{"formula": "Cr2VC2(130) slab", "sg": "Cmcm", "case": "treated as non-magnetic", "xc": "r2SCAN+rVV10", "surface energy per unit area [J/m²]": 2.43}
{"formula": "hexagonal SnNi3(21-30) slab", "case": "treated as non-magnetic", "xc": "DFT-r2SCAN", "surface energy per unit area [J/m²]": 1.67}
{"formula": "BeCd3Te4(310) slab", "sg": "P-43m", "xc": "DFT-r2SCAN", "remark": "perhaps lowered by a distortion", "surface energy per unit area [J/m²]": 0.37}
{"formula": "Ni5ThSi3(131) slab", "sg": "Cmcm", "case": "treated as non-magnetic", "xc": "DFT-r2SCAN", "surface energy per unit area [J/m²]": 1.98}
{"formula": "MgBe2Te3", "sg": "Cmc21", "case": "(310) surface", "xc": "r2SCAN+rVV10", "surface energy per unit area [J/m²]": 0.46}
{"formula": "AlZn2O2N(116) slab", "sg": "Imm2", "xc": "DFT-r2SCAN", "surface energy per unit area [J/m²]": 1.57}
{"formula": "VNb12Bi3O36(10-2) slab", "sg": "P1", "xc": "DFT-r2SCAN", "surface energy per unit area [J/m²]": 0.81}
{"formula": "Zn2HgSe3(33-1) slab", "sg": "Cc", "xc": "r2SCAN+rVV10", "surface energy per unit area [J/m²]": 0.46}
{"formula": "Ag2ZnSiO4", "sg": "I-4", "case": "(101) surface", "xc": "DFT-r2SCAN", "remark": "may be polar", "surface energy per unit area [J/m²]": 0.83}
{"formula": "ScFeGe", "sg": "P-62m", "case": "(11-21) surface", "xc": "DFT-r2SCAN", "surface energy per unit area [J/m²]": 1.55}
{"formula": "TaScN2(20-21) slab", "sg": "P6_3/mmc", "xc": "r2SCAN+rVV10", "surface energy per unit area [J/m²]": 2.85}
{"formula": "In5CuSe4S4(110) slab", "sg": "F-43m", "xc": "DFT-r2SCAN", "surface energy per unit area [J/m²]": 0.44}
{"formula": "Pd3Mg2Y3(001) slab", "sg": "Cmcm", "xc": "DFT-r2SCAN", "surface energy per unit area [J/m²]": 1.09}
{"formula": "BaAg2SnTe4", "sg": "I222", "case": "(001) surface", "xc": "DFT-r2SCAN", "surface energy per unit area [J/m²]": 0.24}
{"formula": "Al5Mg(11-21) slab", "sg": "P6/mmm", "xc": "r2SCAN+rVV10", "remark": "perhaps lowered by a distortion", "surface energy per unit area [J/m²]": 0.79}
{"formula": "perovskite-type VCdO3(121) slab", "xc": "DFT-r2SCAN", "remark": "perhaps lowered by a distortion", "surface energy per unit area [J/m²]": 0.87}